Computed values

According to r²SCAN+rVV10, Ir2AsO5 [#71] has a largest atomic moment of 0.18 μB, a magnetisation of 0.00 T, a size of the spin polarisation at Fermi level of 0.00 % and a lead of parallel spins over the best other order of -5 meV per magnetic atom.

At the r²SCAN+U+rVV10 level, V2WO7 [#14] shows a largest atomic moment of 0.87 μB, a magnetisation of 0.22 T and a lead of parallel spins over the best other order of 5 meV per magnetic atom.

At the r2SCAN level, VCrGe2 [C2/m] shows a largest atomic moment of 2.93 μB, a magnetisation of 0.00 T and a size of the spin polarisation at Fermi level of 0.00 %.

At the r2SCAN level, Li2TcI6 [#162] shows a largest atomic moment of 2.21 μB, a magnetisation of 0.00 T and a lead of parallel spins over the best other order of -30.6 meV per magnetic atom.

According to r2SCAN, Co3Si [#63] has a largest atomic moment of 1.93 μB, a magnetisation of 0.95 T, a size of the spin polarisation at Fermi level of 3 % and a lead of parallel spins over the best other order of 47 meV per magnetic atom.

At the r2SCAN level, Fe2Co2B [#129] shows a largest atomic moment of 2.93 μB, a magnetisation of 1.77 T, a size of the spin polarisation at Fermi level of 39 % and a lead of parallel spins over the best other order of 6 meV per magnetic atom. When Fe2Co2B (amorphous) is measured, the saturation magnetisation is 1.499 T.

At the r²SCAN+U level, CuFeCrO3 [#63] (remark: the magnetic order is undecided) shows a largest atomic moment of 3.41 μB, a magnetisation of 0.81 T and a size of the spin polarisation at Fermi level of 24 %.

At the r2SCAN level, Sr3Mo2Al3 [P4/nmm] (remark: the magnetic order is undecided) shows a largest atomic moment of 0.08 μB, a magnetisation of 0.02 T, a size of the spin polarisation at Fermi level of 14 % and a lead of parallel spins over the best other order of 2 meV per magnetic atom.